First-principles data

| formula | symmetry | system | functional | remark | result |
|---|---|---|---|---|---|
| α-quartz silicon(IV) oxide | - | copper dopant on a silicon site, charge -1, spin 1, about C2 symmetry, nucleus: O with 1 Si at 1.58 Å and 1 Cu at 1.81 Å, 1.81 Å from the atom with the most spin, mean of 2 alike | HSE | - | Fermi contact hyperfine coupling a_iso of ¹⁷O -16.6 MHz; axial component of the ¹⁷O hyperfine tensor, (A∥ − A_iso)/2 -10.1 MHz; ¹⁷O nuclear quadrupole coupling e²Qq/h -3.82 MHz; asymmetry parameter η 0.84; Voronoi atomic spin population ρ 0.154 electrons; l = 0 projected spin population in the atom's PAW sphere 0.005 electrons |
| baddeleyite-type hafnium(IV) oxide | - | phosphorus dopant on a hafnium site, charge 0, spin 1/2, about C1 symmetry, nucleus: O with 1 P at 1.57 Å and 2 Hf at 2.21 to 2.29 Å, 1.57 Å from the atom with the most spin | r²SCAN on HSE06 geometries | this charge is never the stable one; in a test radical the isotropic part was over 25% off the all-electron value | Fermi contact hyperfine coupling a_iso of ¹⁷O -50.6 MHz; axial component of the ¹⁷O hyperfine tensor, (A∥ − A_iso)/2 -15.0 MHz |
| InGaZnO4 | P2/m | N on O's site next to N on O's site, Ga and Zn ordered in rows, charge +3, spin 1/2, on the O site with 2 Ga and 2 Zn at a mean 1.99 Å and the O site with 1 Ga and 3 In at a mean 2.15 Å, about Cs symmetry, nucleus: O with 2 Ga at 1.83 to 1.89 Å and 2 Zn at 2.12 to 2.13 Å, 4.02 Å from the atom with the most spin | HSE | - | Fermi contact hyperfine coupling a_iso of ¹⁷O -4.45 MHz; axial component of the ¹⁷O hyperfine tensor, (A∥ − A_iso)/2 -2.88 MHz; ¹⁷O nuclear quadrupole coupling e²Qq/h -2.78 MHz; asymmetry parameter η 0.54; Voronoi atomic spin population ρ 0.015 electrons; l = 0 projected spin population in the atom's PAW sphere 0.001 electrons |
| sapphire (aluminum(III) oxide) | - | magnesium–hydrogen defect pair (Mg(Al)–H(i)), charge +2, spin 1, about C1 symmetry, nucleus: O with 4 Al at 1.87 to 2.02 Å, 2.48 Å from the atom with the most spin | r²SCAN on HSE06 geometries | in a test radical the isotropic part was over 25% off the all-electron value | Fermi contact hyperfine coupling a_iso of ¹⁷O -12.7 MHz; axial component of the ¹⁷O hyperfine tensor, (A∥ − A_iso)/2 -13.1 MHz |